compound & symmetry & system & method & remark & hole mass (harmonic mean over directions) [m_e] \\
\hline
monoclinic C$_{5}$H$_{6}$N$_{4}$O & P2$_{1}$, No. 4 & - & rVV10 & doubtful: the cell isn't fully relaxed & 7.468 \\
rhombohedral Ba$_{2}$BiCl & R$\bar{3}$m, No. 166 & - & SCAN+rVV10 & - & 0.514 \\
Ac2SiI2 & P-3m1 & - & rev-vdW-DF2 & doubtful: the gap is so narrow that the bands may be inverted & 0.408 \\
monoclinic HfPt$_{2}$S$_{6}$ & C2/m, No. 12 & - & vdW-DF-cx & - & 0.769 \\
wurtzite LiBr & - & under an applied pressure of 4.5 GPa & DFT (PBEsol) & - & 0.871 \\
monoclinic C$_{16}$H$_{6}$F$_{4}$N$_{2}$O$_{2}$ & P2$_{1}$/c, No. 14 & under an applied pressure of 4 GPa & r²SCAN+D3(BJ)-ATM & doubtful & 3.059 \\
monoclinic Sn$_{6}$H$_{14}$O$_{5}$ & C2, No. 5 & under an applied pressure of 3 GPa & r²SCAN+D3(BJ) & - & 1.178 \\
MgLa2SiO6 & R-3 & -3.6% biaxial strain in the (0001) plane, other dimensions held & SCAN & doubtful & 1.758 \\